Computed values

Ge13PRhSi17 (Pm)
functional: r2SCAN
cell volume per atom: 20.9 Å³ per atom

Cr4W (I4/m)
functional: r2SCAN
bulk modulus B: 141 GPa